DFT (PBEsol) gives substitutional titanium on the indium site (site 4 of 4) in AlIn2Sb3 (#8) (12.5% Ti substitution) a lattice constant a of 14.90 Å, a lattice constant b of 4.499 Å, a lattice constant c of 12.81 Å, a mean distance from the doped site to its 4 nearest neighbours of 2.710 Å and a change in volume per atom of -1.091 %.